Task: estimate the PBEsol result for HfNb3O8 (Cmmm) (under uniaxial strain of +0.8% in the [100] direction).
Answer: mean transverse normal strain -0.193 %